DFT results

r²SCAN run on tetragonal FeGeLaN [P4/nmm, no. 129] finished: logarithmic volume derivative of the magnetic moment = 1.35, bulk modulus = 120 GPa
r²SCAN run on Sc5CoGa2 [Pbam] finished: logarithmic volume derivative of the magnetic moment = 1.67, bulk modulus = 76.6 GPa
r2SCAN+U run on monoclinic FeIrO6Zn2 [P2_1/c, no. 14] finished: logarithmic volume derivative of the magnetic moment = 0.33, bulk modulus = 202 GPa
r²SCAN run on orthorhombic C2MnY [Amm2, no. 38] finished: logarithmic volume derivative of the magnetic moment = 0.92, bulk modulus = 133 GPa